Compound, Space group, Functional, Inverse range of the dielectric screening [Å⁻¹]
orthorhombic InGaAlSb₃, Imm2, a fit to the RPA's screening (on r2SCAN's bands), 1.12
rhombohedral ThSn₆Ru₄Te₆, R3̄, a fit to the RPA's screening (on r2SCAN's bands), 1.30
trigonal LaMg₂TaN₄, P3₁21, a fit to the RPA's screening (on r2SCAN's bands), 1.33
trigonal HgGe₄Te₅, P3m1, a fit to the RPA's screening (on r2SCAN's bands), 1.18
tetragonal CaMgSi₂As₄, I4̄, a fit to the RPA's screening (on r2SCAN's bands), 1.18
α-Al2O3, R-3c, a fit to the RPA's screening (on r2SCAN's bands), 1.52
monoclinic Cs₂Te₂S, Cc, a fit to the RPA's screening (on r2SCAN's bands), 1.10
tetragonal magnesium cyanamide, I4̄2d, a fit to the RPA's screening (on r2SCAN's bands), 1.53
InGeSiP, Pmn21, a fit to the RPA's screening (on r2SCAN's bands), 1.20
monoclinic In₃AlN₄, Cm, a fit to the RPA's screening (on r2SCAN's bands), 1.34
monoclinic bismuth oxide, C2/c, a fit to the RPA's screening (on r2SCAN's bands), 1.28
monoclinic NaBi₃S₅, C2/m, a fit to the RPA's screening (on r2SCAN's bands), 1.19
w-BN, P63mc, a fit to the RPA's screening (on r2SCAN's bands), 1.64
monoclinic RbBiO₂, C2/c, a fit to the RPA's screening (on r2SCAN's bands), 1.27
LiGe2Br5, Imm2, a fit to the RPA's screening (on r2SCAN's bands), 1.15
LiScO2, I41/amd, a fit to the RPA's screening (on r2SCAN's bands), 1.43